## substitutional Sn on the Ru site in amorphous Ru80P20, mean over sites
r2SCAN results
remark: not checked against measurements; a learned potential made the glass; some hops end in hardly any well; only 2 sites gave a value; sites were chosen for an easy hop of the host's atom
barrier to hop into a neighbouring Ru vacancy: 0.51 eV